Computed values

Task: estimate the GGA-PBEsol result for calcium metasilicate (R$\bar{3}$c) (lattice parameters set to CaCO$_3$ values).
Answer: calculated smallest direct gap 4.136 eV

Task: estimate the DFT-LDA result for alpha-GeTe (R3m) (+1.5% biaxial strain in the (0001) plane, other dimensions held).
Answer: calculated smallest direct gap 0.825 eV

As measured, GaSb (F-43m) at ambient pressure has a band gap of 0.67 eV (direct).
Q: What does MS2 give for gallium antimonide (at 4 GPa)?
A: The calculated smallest direct gap is 0.886 eV.

Q: What does HSE06@PBE give for the sodium indium selenide NaInSe$_2$ (I4/mcm)?
A: The calculated smallest direct gap is 2.320 eV.